Calculated properties

Task: estimate the r2SCAN+rVV10 result for a surface Ti atom (bonded to 5 N, and to N of the adsorbate; 0.2 Å above the adsorbate-free surface's top heavy atom) beside the adsorbed product of the step SiMe3(NMe2) → SiMe3* + NMe2* on pristine TiN(100) (adsorbate coverage of 0.86 per nm²) (remark: the product may have lower forms).
Answer: shortest Ti–N bond length 2.11 Å, max. Ti-N bond distance 2.28 Å and Ti–N bond length to the adsorbate 1.97 Å

Task: estimate the r2SCAN+rVV10 result for a Ti atom (in C6H18N3Ti; bonded to 3 N, and to 2 O of the surface) of the adsorbed product of the step Ti(NMe2)4 → Ti(NMe2)3* + NMe2* on Mo(110) slab with a p(2×1) array of O adatoms in threefold-coordinated hollows (½ monolayer) (adsorbate coverage of 0.89 per nm²) (remark: the product may have lower forms).
Answer: shortest Ti–N bond length 1.92 Å, max. Ti-N bond distance 2.08 Å, length of the shortest bond from titanium to surface oxygen 1.97 Å, maximum Ti–O bond distance to the substrate 2.09 Å and height relative to the topmost heavy atom of the surface before adsorption 1.6 Å

Q: What does r2SCAN+rVV10 give for a Ti atom (bonded to 4 N, and to O of the surface) of intact adsorbed Ti(NMe2)4 on amorphous InGaZnO4 with 6.9 OH groups/nm² (adsorbate coverage of 0.86 per nm²) (remark: one small patch, and a learned potential made the glass; the surface is metastable, as it has a lower form)?
A: The shortest Ti–N bond length is 1.89 Å, the max. Ti-N bond distance is 2.17 Å, the Ti–O bond length to the surface is 2.07 Å and the height relative to the topmost heavy atom of the surface before adsorption is 1.0 Å.

Task: estimate the r2SCAN+rVV10 result for a Ti atom (bonded to 4 N, and to Co of the surface) of intact adsorbed Ti(NMe2)4 on bare CoSi2(111), ending in a Si-Co-Si trilayer (coverage 0.91 per nm²).
Answer: shortest Ti–N bond length 1.97 Å, max. Ti-N bond distance 2.21 Å, Ti–Co bond length to the surface 3.24 Å and height relative to the topmost heavy atom of the surface before adsorption 1.8 Å